Calculated properties

gas-phase ligand exchange Mo((CH3)3CN)2(N(CH3)2)2 + SiH2Cl2 → MoH((CH3)3CN)2(N(CH3)2) + SiHCl2N(CH3)2 | ωB97X-D3(BJ) | Mo-H distance (new bond in the first product): 1.72 Å | Mo-H Mayer bond order (new bond in the first product): 0.90 | Hirshfeld charge on the Mo in the first product: 0.65 e | Si-N distance (new bond in the second product): 1.69 Å | Si-N Mayer bond order (new bond in the second product): 1.24 | Hirshfeld charge on the Si in the second product: 0.37 e